{"formula": "Zn5S4Se", "sg": "I-4m2, tetragonal", "case": "biaxially strained by -1.2% in the (001) plane", "xc": "r²SCAN", "lattice parameter a [Å]": 3.805, "unit cell dimension c [Å]": 27.57, "calculated density [g/cm^3]": 4.445, "average nearest-neighbor distance [Å]": 2.341, "shortest Se–neighbor distance in the first coordination shell [Å]": 2.421, "largest Se–ligand distance in the first coordination shell [Å]": 2.421}
{"formula": "Al6P5As", "sg": "C222, orthorhombic", "xc": "SCAN", "directional harmonic mean hole mass ⟨1/mh*⟩⁻¹ [m₀]": 0.344}
{"formula": "NaLiV2Se4", "sg": "P2/m", "case": "+0.75% uniaxial strain along [001]", "xc": "PBEsol", "largest V–ligand distance in the first coordination shell [Å]": 2.600, "mean transverse normal strain [%]": -0.174}
{"formula": "MgZnO2", "sg": "P4/mmm, tetragonal", "case": "[100] axis strained uniaxially by -1%", "xc": "LDA", "remark": "without LO-TO splitting", "ω_max(Γ) [cm⁻¹]": 512}